First-principles data

monoclinic ZrO2 (P21/c), Ga on Zr's site next to N on O's site, charge -1, spin 1/2, on the O site with 3 Zr at a mean 2.09 Å, about C1 symmetry, nucleus: Zr with 6 O at 2.04 to 2.27 Å and 1 N at 2.20 Å, 2.2 Å from the atom with the most spin / r2SCAN on HSE06 geometries (remark: this charge is never the stable one) / CQ(⁹¹Zr) -20.9 MHz / Voronoi spin population of the atom -0.003 electrons